Calculations on the Sigma 3 (112)[1-10] symmetric tilt grain boundary in NiAl of CsCl type (tension normal to the boundary at 0 K, lateral lattice fixed, 44-site bicrystal, minimum width 4.0 Å, boundary spacing 13 Å, 450 eV cutoff) with r²SCAN yield an average lateral stress at the peak of the normal stress, tension taken as positive of 12.0 GPa and a tangential stress on the boundary plane at the peak normal stress of 0.0 GPa.
With r²SCAN, we obtain for the (11-21)[1-100] symmetric tilt grain boundary in hcp Ti (tension normal to the boundary at 0 K, lateral lattice fixed, 36-site bicrystal, minimum width 5.1 Å, boundary spacing 13 Å, 450 eV cutoff) (remark: a lower structure of the boundary may exist; the cell's two boundaries interact) an average lateral stress at the peak of the normal stress, tension taken as positive of 13.6 GPa and a tangential stress on the boundary plane at the peak normal stress of 0.0 GPa.